DFT results

crystal  symmetry  theory  maximum phonon frequency [cm-1]  average phonon frequency ⟨ω⟩ [cm-1]  Debye temperature from the mean phonon frequency [K]  widest gap in the phonon density of states [cm-1]  ZPE [meV atom⁻¹]  isochoric specific heat capacity (298 K) [kJ/(kg K)]
BiSb₃Te₆  #160  r2SCAN+rVV10  171  88  168  0  16.3  0.183